Computed values

hexagonal SrZnSi (P6_3/mmc), neutral C(i), 24-atom supercell / DFT (PBEsol) (remark: doubtful: the average over energy may be far from the value at the Fermi level itself, and can even change the other way) / density of states within about 0.4 eV of the Fermi level: 0.296 states/eV per atom
rock-salt titanium carbide, La(Ti), sublattice concentration 1/16 / SOGGA11 / density of states within about 0.4 eV of the Fermi level: 0.205 states/eV per atom
Ca4LaSe5 (I4/mmm), neutral Ca vacancy (site 2 of 2), 30-atom cell / HSE06 hybrid DFT / density of states within about 0.4 eV of the Fermi level: 0.055 states/eV per atom
Sc5Si3 (P63/mcm), In substituting for Si, 1 in 12 / DFT (PBEsol) / density of states within about 0.4 eV of the Fermi level: 0.735 states/eV per atom
tetragonal TiTaC2 (P4mm), Zr(Ta) (site 3 of 3), sublattice concentration 1/12 / DFT (PBEsol) / density of states within about 0.4 eV of the Fermi level: 0.283 states/eV per atom
Ni3O4 (Cmmm) / DFT (PBEsol) (remark: not the ground state; doubtful) / density of states within about 0.4 eV of the Fermi level: 0.789 states/eV per atom
CsCl-type neptunium monotelluride, Se(Te), sublattice concentration 1/16 / DFT-LDA / density of states within about 0.4 eV of the Fermi level: 3.104 states/eV per atom / spin polarisation near the Fermi level: 84.46 % / net spin moment of the cell: 74 μB / largest spin moment on one atom: 4.001 μB
monoclinic Pd5AuIn6 (P2/m) / r2SCAN meta-GGA / density of states within about 0.4 eV of the Fermi level: 0.311 states/eV per atom
rhombohedral Ga4AlN2P3 (R3m), Si(Ga) (site 3 of 4), sublattice concentration 1/12 / HSE06 hybrid DFT / density of states within about 0.4 eV of the Fermi level: 0.090 states/eV per atom
rhombohedral MgZnF2 (R-3m) / r2SCAN meta-GGA / density of states within about 0.4 eV of the Fermi level: 0.129 states/eV per atom
Ni5B3 (Fmmm) / DFT-LDA / density of states within about 0.4 eV of the Fermi level: 0.497 states/eV per atom
Ca2Pt3InAl4 (P-4m2), neutral In interstitial, 30-atom cell / rev-vdW-DF2 / density of states within about 0.4 eV of the Fermi level: 0.429 states/eV per atom
orthorhombic Ta3W2N5 (Amm2), neutral V(W) (site 2 of 2), 50-atom supercell / DFT (PBEsol) / density of states within about 0.4 eV of the Fermi level: 0.239 states/eV per atom
tetragonal LaSc2Ga2 (I4/mmm), Nb(Sc), sublattice concentration 1/10 / r2SCAN meta-GGA / density of states within about 0.4 eV of the Fermi level: 0.886 states/eV per atom
Zr3Pt4 (R-3), Pd substituting for Pt (site 1 of 3), 1 in 16 / WC / density of states within about 0.4 eV of the Fermi level: 0.663 states/eV per atom
tetragonal TiW7 (P4/mmm), vanadium at the Ti position, sublattice concentration 1/4 / DFT (PBEsol) / density of states within about 0.4 eV of the Fermi level: 0.421 states/eV per atom
niobium gallium carbide MAX phase (P6_3/mmc), S(C), sublattice concentration 1/8 / HSEsol / density of states within about 0.4 eV of the Fermi level: 0.349 states/eV per atom
tetragonal La4InTe3 (I4/mmm), neutral In(i), 32-atom supercell / r2SCAN+D3(BJ) / density of states within about 0.4 eV of the Fermi level: 0.485 states/eV per atom
Zr4Ta2C5 (C2/m), Ge substituting for C (site 2 of 3), 1 in 15 / DFT (PBEsol) / density of states within about 0.4 eV of the Fermi level: 0.302 states/eV per atom
hexagonal Ti5Sn3O (P6_3/mcm), neutral O(i), 36-atom supercell / SG4 / density of states within about 0.4 eV of the Fermi level: 0.680 states/eV per atom
triclinic AgHgF6 (P-1), neutral Hg(i), 32-atom supercell / r2SCAN meta-GGA (remark: doubtful: the average over energy may be far from the value at the Fermi level itself, and can even change the other way) / density of states within about 0.4 eV of the Fermi level: 0.219 states/eV per atom
tetragonal MgSc2Mn (P4/mmm), neutral C(i), 32-atom supercell / HSE06 hybrid DFT / density of states within about 0.4 eV of the Fermi level: 0.552 states/eV per atom / spin polarisation near the Fermi level: -15.18 % / net spin moment of the cell: 23.84 μB / largest spin moment on one atom: 3.841 μB
trigonal Ru3IrCo3 (P3m1), Ni(Co) (site 1 of 6), doped with 16.7% nickel / r2SCAN meta-GGA / density of states within about 0.4 eV of the Fermi level: 0.929 states/eV per atom / spin polarisation near the Fermi level: -12.20 % / net spin moment of the cell: 9.257 μB / largest spin moment on one atom: 2.051 μB
Sc6Ru6ZnGa17 (Fm-3m) / r2SCAN+SOC / density of states within about 0.4 eV of the Fermi level: 0.347 states/eV per atom
monoclinic Ta2Nb2HfC5 (C2/m) / DFT-LDA / density of states within about 0.4 eV of the Fermi level: 0.292 states/eV per atom
CaMg4Pd2 (P42/mnm), Sn substituting for Mg, 1 in 16 / r2SCAN meta-GGA / density of states within about 0.4 eV of the Fermi level: 0.383 states/eV per atom
rhombohedral GaB4P5 (R3m), Al(Ga), sublattice concentration 1/4 / MVS / density of states within about 0.4 eV of the Fermi level: 0.058 states/eV per atom
orthorhombic Ta4Mo3Ir (Pmmm) / DFT (PBEsol) / density of states within about 0.4 eV of the Fermi level: 0.545 states/eV per atom / shear modulus (Hill average): 106.1 GPa / Young's modulus (Hill average): 280.3 GPa / Poisson's ratio (Hill average): 0.321 / longitudinal speed of sound in a polycrystal: 5.103 km/s / transverse speed of sound in a polycrystal: 2.622 km/s
triclinic Pt4Cu5Ge (P-1) / HSE06 hybrid DFT / density of states within about 0.4 eV of the Fermi level: 0.232 states/eV per atom
tetragonal YNb2Pd9 (I4/mmm), neutral V(Pd) (site 4 of 4), 24-atom supercell / HSE06 hybrid DFT / density of states within about 0.4 eV of the Fermi level: 0.334 states/eV per atom
orthorhombic Ta3Nb4N7 (Amm2), O(N) (site 1 of 7), doped with 14.3% oxygen / HSE12s / density of states within about 0.4 eV of the Fermi level: 0.139 states/eV per atom
monoclinic Ga5Al3N7P (Cm) / DFT (PBEsol) / density of states within about 0.4 eV of the Fermi level: 0.020 states/eV per atom